1. dissociation of [Sn(H2PO4)(H2O)4]⁺ into [Sn(HPO4)(H2O)3], H2O and H⁺ in water, ligand, in any protonation state: phosphate: PBE0-D3(BJ)/SMD//B3LYP-D4 with no outer waters and a literature proton hydration energy (remark: the same calculation in ωB97M-V/SMD missed its lab check; the method's mean absolute error on like measurements is 4.1 log units) pKa at 25 °C 0.6
2. Al8Mo3 (No. 12), O interstitial defect, lattice parameter β = 101 deg: r2SCAN + defect scattering theory (remark: not checked against measurements; only the initial slope, as a whole at.% may add far less; may not be converged with the cell's size) residual resistivity in the dilute limit (averaged over directions) 11800 μΩ cm per at.%, residual resistivity in the dilute limit (along a) 8840 μΩ cm per at.%, residual resistivity in the dilute limit (along b) 17600 μΩ cm per at.%, residual resistivity in the dilute limit (along c) 9520 μΩ cm per at.%
3. hydrogenated amorphous silicon carbonitride (SiCN:H) with 39% H (modelled as Si36N22C28H54), reaction Si-H + H2 → Si-H + H2 of one molecule with one Si-H bond, at one 1.48 Å bond picked for a low transition state, with the attacked Si bonded to 1 H and 3 C, and the leaving H to 1 Si: rev-vdW-DF2 on r2SCAN+rVV10 geometries (remark: barely checked against measurements; the glass is a bond-switching model; other bonds change too; probably about 0.2 eV too low, to judge by coupled cluster on molecules; the highest of 2 saddles) transition-state energy (relative to the free gas and the empty glass) 1.71 eV, activation barrier (from the molecule's lowest state beside the bond) 1.48 eV
4. gaseous Al(dmap)I2, 10 Pa in 100 Pa of N2, dmap: 1-dimethylamino-2-propoxide: unimolecular rate theory on r2SCAN-D4//PBE0-D3(BJ) (remark: the same calculation in ωB97M-V missed its lab check on main-group rates) log10 of the total one-step unimolecular decomposition rate in s⁻¹ (100 °C) -18.8, log10 of the total one-step unimolecular decomposition rate in s⁻¹ (200 °C) -10.7, log10 of the total one-step unimolecular decomposition rate in s⁻¹ (300 °C) -5.4, log10 of the total one-step unimolecular decomposition rate in s⁻¹ (400 °C) -1.7, temperature at which the total one-step unimolecular decomposition rate reaches 0.01 s⁻¹ 390 °C